{"formula": "m-HfO2", "case": "As-for-Hf substitution (As_Hf), net spin 0 μB at charge -3 and 1 μB at charge -4", "xc": "DD-r2SCAN", "remark": "one charge is never the lowest (negative U); the same atoms are lower as another defect; a lower electronic state was found; it has rearranged away from the named sites; the host also self-traps holes; such values missed their lab check", "Eem^vert (h⁺ capture, initial q = -4) [eV]": 2.99}